Calculated properties

Task: estimate the r²SCAN+rVV10 result for orthorhombic HgLiSBr (space group Pmma).
Answer: computed minimum vertical gap between the valence and conduction bands 3.08 eV and computed SOC-corrected band gap 3.01 eV

Q: What does r²SCAN+rVV10 give for tetragonal TcCs<sub>2</sub>IBr<sub>5</sub> (space group I4mm)?
A: The electron effective mass is 3.40 mₑ.